Computed values

| Crystal | Case | Method | Remark | Result |
|---|---|---|---|---|
| clean NiSi(010) (Pnma setting, b the shortest axis) | surface Ni atom (bonded to 4 Si, and to N of the adsorbate; 0.4 Å above the adsorbate-free surface's top heavy atom) beside intact adsorbed Hf(NEtMe)4, adsorbate coverage of 0.44 per nm² | PBEsol ΔSCF on r²SCAN+rVV10 geometries | its lab check passed, but had no case like this; the thin slab distorts; the surface is metastable, as it has a lower form | binding energy offset of the nickel 2p3/2 photoemission peak from the substrate's own peak -0.60 eV |
| α-cristobalite SiO₂(101) slab with single (Q3) silanols at a coverage of 4.9 nm⁻² | Ni atom (in a molecule with no bond to the surface; bonded to 4 O) of intact adsorbed Ni(acac)2, adsorbate coverage of 0.61 per nm² | PBEsol ΔSCF on r²SCAN+rVV10 geometries | not checked against measurements; less sure for a transition metal in a compound | core-level Ni 2p3/2 binding-energy shift (relative to Ni bonded to 4 O in gaseous Ni(acac)2) 0.73 eV |